Simulation summary

r²SCAN+rVV10 gives an isolated W adatom on strained Al(111) (in-plane ε_xx = ε_yy = −3%) (remark: not checked against measurements; a lower site may have been missed; the adatom is metastable, as it's lower once it enters or rearranges the surface) a hopping diffusion barrier in the easiest direction of 0.547 eV.

r²SCAN+rVV10 gives a single Co adatom on Cu(100) with Ag in a quarter of its top layer (remark: not checked against measurements; the added element's arrangement is assumed) a hopping diffusion barrier in the easiest direction of 0.665 eV and a barrier for exchange with a surface atom of 0.588 eV.

r²SCAN+rVV10 predicts that an isolated Fe atom on 2×1-reconstructed Si(100) with each dimer atom capped by one Cl (remark: this method missed its lab check on barriers; the search for paths was incomplete; the adatom is metastable, as it's lower once it enters or rearranges the surface; it may sink or react before it hops; it lies within the top layers, so is no ordinary adatom; may depend on the cell and k-mesh) has a hopping diffusion barrier in the easiest direction of 0.899 eV and a hopping diffusion barrier in the second easiest direction of 0.910 eV.

r²SCAN+rVV10 gives a single Mo adatom on two layers of pseudomorphic Co on Rh(111) (remark: not checked against measurements; it's partly embedded in the top layer; functionals disagree on its spin; the added element's arrangement is assumed) a hopping diffusion barrier in the easiest direction of 0.545 eV and a barrier for exchange with a surface atom of 0.416 eV.

r²SCAN+rVV10 gives a single In_ad on TiN(111) + 1 ML F (adlayer at the next N lattice positions) (remark: this method missed its lab check on barriers; an idealized termination) a hopping diffusion barrier in the easiest direction of 0.078 eV.

RPBE gives one adsorbed Co atom on an Ag(100) substrate (remark: the same calculation in r2SCAN+rVV10 missed its lab check on barriers) a hopping diffusion barrier in the easiest direction of 0.611 eV and a barrier for exchange with a surface atom of 0.312 eV.

RPBE gives one adsorbed B atom on an Au(100) substrate (remark: the same calculation in r2SCAN+rVV10 missed its lab check on barriers; the saddle lies beneath the surface) a hopping diffusion barrier in the easiest direction of 0.644 eV.

DFT (PBEsol) gives a single V adatom on W(110) (remark: the same calculation in r2SCAN+rVV10 missed its lab check on barriers; functionals disagree on its spin) a hopping diffusion barrier in the easiest direction of 0.597 eV.

rev-vdW-DF2 gives a single Mg adatom on the diamond(111)–H surface at full termination, one H per top C site (remark: the same calculation in r2SCAN+rVV10 missed its lab check on barriers; a barrier under about 0.01 eV isn't resolved) a hopping diffusion barrier in the easiest direction of 0.000 eV.

r²SCAN+rVV10 predicts that one Ru adatom on strained Ni(111) (ε_xx = ε_yy = +1.5%) (remark: not checked against measurements) has a hopping diffusion barrier in the easiest direction of 0.098 eV.

DFT (PBEsol) gives an isolated Nb atom on a single MoTe₂ layer (remark: the same calculation in r2SCAN+rVV10 missed its lab check on barriers; a closer site of lower spin may have been missed; the adatom is metastable, as it's lower once it enters or rearranges the surface) a hopping diffusion barrier in the easiest direction of 0.650 eV.

r²SCAN+rVV10 predicts that a single Co adatom on Ta(110) with 0.25 ML Si substituted into the top layer (remark: not checked against measurements; the adatom is metastable, as it's lower once it enters or rearranges the surface; probably depends on the cell's size; the added element's arrangement is assumed) has a hopping diffusion barrier in the easiest direction of 1.246 eV.

r²SCAN+rVV10 predicts that a single Ge adatom on clean GaAs(110) (remark: this method missed its lab check on barriers) has a hopping diffusion barrier in the easiest direction of 0.487 eV and a hopping diffusion barrier in the second easiest direction of 0.998 eV.

r²SCAN+rVV10 gives one adsorbed Sb atom on an Zn(0001) substrate (remark: this method missed its lab check on barriers) a hopping diffusion barrier in the easiest direction of 0.128 eV.

DFT (PBEsol) gives an isolated Hf atom on a single MoSe₂ layer (remark: the same calculation in r2SCAN+rVV10 missed its lab check on barriers; the adatom is metastable, as it's lower once it enters or rearranges the surface; functionals disagree on its spin) a hopping diffusion barrier in the easiest direction of 0.536 eV.